{"formula": "MgTa2O6", "sg": "P42/mnm", "case": "(100) surface", "xc": "r²SCAN", "adsorption energy of intact H2 (r²SCAN) [eV]": -0.17}